Calculated properties

At the r²SCAN level, an O atom (bonded to 2 In and 2 Ga at 1.86 to 2.40 Å) in a-InGaZnO4 (cooling rate 3 K/ps) (defect-free quenched configuration #4) (remark: such values missed their lab check; a learned potential made the glass) shows a quadrupole coupling C_Q of ¹⁷O of 4.44 MHz and a field-gradient asymmetry η of 0.28.